* amorphous InGaZnO_x (In/Ga/Zn molar ratio 2/1/1), O atom (bonded to 3 In and 1 Zn at 1.96 to 2.42 Å), defect-free, quenched sample 6: r²SCAN (remark: such values missed their lab check; a learned potential made the glass) ¹⁷O quadrupole coupling constant (C_Q) 3.23 MHz, quadrupolar asymmetry parameter ηQ 0.70
* gaseous CH3CF2CH3, name: 2,2-difluoropropane: binary-encounter-Bethe (BEB) theory on Hartree-Fock orbitals with an ωB97M-V threshold (remark: not checked against measurements) electron-impact total ionization cross section (TICS) at 12 eV 0.000253 Å², electron-impact total ionization cross section (TICS) at 15 eV 0.194 Å², electron-impact total ionization cross section (TICS) at 20 eV 1.51 Å², electron-impact total ionization cross section (TICS) at 30 eV 4.36 Å², electron-impact total ionization cross section (TICS) at 50 eV 7.35 Å², electron-impact total ionization cross section (TICS) at 70 eV 8.41 Å²
* BHN(C(CH3)(NCH(CH3)2))(CH(CH3)2) adsorbed on Cu(111): RPBE//rev-vdW-DF2 (remark: the same calculation in rev-vdW-DF2 missed its lab check) E_f (vs. BH₃(g), NH₃(g), CH₄(g), H₂(g)) 8.23 eV
* NH₂* + O* → NH* + OH* on Pt(111): harmonic transition-state theory on rev-vdW-DF2 (remark: this method missed its lab check on barriers) log10 of the forward rate constant in site⁻¹ s⁻¹ at 200 °C and unit coverages 4.0, log10 of the forward rate constant in site⁻¹ s⁻¹ at 300 °C and unit coverages 5.6, log10 of the forward rate constant in site⁻¹ s⁻¹ at 400 °C and unit coverages 6.7, base-10 logarithm of the per-site reverse rate constant in s⁻¹ at 300 °C and unit coverages 4.5